Calculated properties

When La on Hf's site next to W on Hf's site in monoclinic HfO2 (P21/c) (charge -1, spin 1, about C1 symmetry, nucleus: Hf with 7 O at 2.04 to 2.24 Å, 3.49 Å from the atom with the most spin) is calculated with r2SCAN on HSE06 geometries, the atomic spin population (Voronoi partitioning) is 0.004 electrons.
When the point defect Au_i in 4H-silicon carbide (4H polytype, charge 0, spin 1/2, about C1 symmetry, nucleus: Si with 4 C at 1.85 to 1.91 Å and 1 Si at 2.45 Å, 2.45 Å from the atom with the most spin) is calculated with r2SCAN on HSE06 geometries (remark: this charge is never the stable one), the atomic spin population (Voronoi partitioning) is 0.034 electrons.
We ran PBEsol on HSE06 geometries on interstitial vanadium adjacent to a gold substitutional in silicon-I (charge +2, spin 1, about C2v symmetry, nucleus: Si with 4 Si at 2.35 to 2.41 Å and 1 V at 2.75 Å, 2.75 Å from the atom with the most spin) and found that its atomic spin population (Voronoi partitioning) is 0.075 electrons.